With vdW-DF-cx, we obtain for Sr5CaAs4P2 (Amm2) (remark: doubtful: it includes the strain energy of another functional's geometry) an energy of mixing from Ca3As2P and Sr3As2P in the P-62m structure of 5.888 meV/atom.